Calculated properties

| compound | symmetry | system | functional | remark | result | lab value |
|---|---|---|---|---|---|---|
| AgBrH3N | P2_1/m | - | r²SCAN | - | calculated widest gap near the Fermi level 2.749 eV; calculated gap between filled and empty levels 2.749 eV | - |
| Pd12W | Im-3 | - | BLYP | - | density of states within about 0.4 eV of the Fermi level 1.139 states/eV per atom | - |
| Pt3In2Sb | Cmcm | (010) surface, 10.6 Å film | HISS | - | work function 4.44 eV | - |
| CaLa3Pt2 | Pmc2_1 | (110) face, film thickness 8.6 Å | SG4 | doubtful: it includes the strain energy of another functional's geometry | surface energy 0.92 J/m2 | - |
| Ag2La4O | I4/mmm | - | r²SCAN | - | density of states within about 0.4 eV of the Fermi level 0.841 states/eV per atom | - |
| V2Mo2C3 | C2/m | (001) surface, 15.2 Å film | r²SCAN | - | work function 3.60 eV | - |
| wurtz-stannite Cu2MgS4Si | - | - | DD-RSH-CAM | - | calculated widest gap near the Fermi level 3.795 eV; calculated gap between filled and empty levels 3.795 eV | band gap 3.2 eV (orthorhombic) |
| CoPtO4 | I41md | - | r²SCAN | doubtful | spin polarisation near the Fermi level -44.58 % | - |
| HfMn4Nb5Ru2 | I4mm | dopants close together | PET-OMat-S (machine-learned potential) | - | interaction energy of the pair (negative for attraction) -0.282 eV | - |
| ClHOSr | P6_3mc | (11-20) face, film thickness 6.2 Å | HSE | - | electron affinity 1.33 eV | - |
| W2AlInO8 | Pmmm | - | GGA-PBEsol | doubtful: the cell and its end members may not have kept one structure | energy of mixing from WAlO4 and WInO4 in the Pmmm structure 29.40 meV/atom | - |
| CsGaH4 | Pnma | neutral Cs interstitial, 48-atom cell, from the pure elements | r²SCAN | - | formation energy 1.77 eV | - |
| CdIn4MgO8 | R3m | neutral In self-interstitial, vs. pure elements, 28 atoms/cell | HSE | doubtful: it includes the strain energy of another functional's geometry | formation energy 4.79 eV | - |
| TaCo | P63/mmc | (10-10) surface, 12.9 Å film | PET-OMat-S (machine-learned potential) | - | surface energy 2.61 J/m2 | - |
| ordered CdS0.25Se0.75 | P3m1 | neutral S vacancy (site 2 of 2), calculated in a cell of 48 atoms | HSE | - | mean outward shift of the defect site's first shell of neighbours -0.302 Å; largest shift of a host atom 0.788 Å | - |
| IrO6PoRb | P312 | - | DFT-LDA | - | net magnetic moment 0.22 μB/atom | - |
| Co2NiSi2Ti | Pmn2_1 | (100) face, film thickness 7.2 Å | OFR2 | doubtful: it includes the strain energy of another functional's geometry | surface energy 2.40 J/m2 | - |
| NbSnTiZn | Pmmm | neutral Sn vacancy, calculated in a cell of 32 atoms | GGA-PBEsol | - | density of states within about 0.4 eV of the Fermi level 0.604 states/eV per atom | - |
| Al2CoRh | P4/mmm | - | vdW-DF-cx | - | net magnetic moment 0.01 μB/atom | - |
| Ba4LaMg5 | P4/mmm | neutral Ba on the La site, vs. pure elements, 40 atoms/cell | GGA-PBEsol | - | formation energy 0.14 eV | - |
| Cu2GeSTe2 | Cm | - | HSE | - | density of states within about 0.4 eV of the Fermi level 0.184 states/eV per atom | - |
| Al6As2P3Sb | Cm | Hg replacing Al (site 4 of 6), substitution level 1/36 | OFR2 | doubtful: the moment doesn't fit the electron count, so bands are partly filled on this k-mesh | net spin moment of the cell 0.532 μB; largest spin moment on one atom 0.046 μB | - |
| Bi2MgNi2Zr | I-42d | - | r²SCAN | - | volume 20.0 Å³/atom | - |
| Ba2LaRuO6 | R-3 | Rb substituting for Ba, 1 in 6 | GGA-PBEsol | not the ground state | net spin moment of the cell 8 μB; largest spin moment on one atom 1.530 μB | - |
| full-Heusler HfNi2Sn | Fm-3m | - | r2SCAN+rVV10 | - | formation energy -0.51 eV/atom | - |
| CdIn2O4 | I4_1/amd | Be replacing In, substitution level 1/8 | PBEsol+SOC | - | net spin moment of the cell 0.999 μB; largest spin moment on one atom 0.217 μB; largest orbital moment on one atom, in size 0.003 μB | - |
| Ti2Ta2Ru3Cu | R3m | (11-20) surface, 4.4 Å film | HSE | - | density of states within about 0.2 eV of the Fermi level 0.749 states/eV per atom | - |
| Ca2NiSn2 | C2/m | - | MS0 | - | density of states within about 0.4 eV of the Fermi level 0.511 states/eV per atom | - |
| CdLi2Tl | F-43m | (110) face, film thickness 7.1 Å | GGA-PBEsol | - | work function 3.97 eV | - |
| Li4Ba4Bi3Sb | I4mm | - | HSE | - | energy of mixing from LiBaBi and LiBaSb in the P4/nmm structure 1.036 meV/atom | - |
| HfSe6Te2Zr3 | P3m1 | Bi replacing Se (site 2 of 6), substitution level 1/18 | r2SCAN+D3(BJ) | - | substitution energy 2.94 eV | - |
| Zn2ZrTi3O10 | Cm | - | HSE | - | volume 11.9 Å³/atom | - |